Cu2Ca4S5O (C2/m) by r²SCAN -> average O nearest-neighbor distance 2.001 Å, average S nearest-neighbor distance 2.276 Å
SrS2O (Aea2) by r²SCAN -> average O nearest-neighbor distance 1.731 Å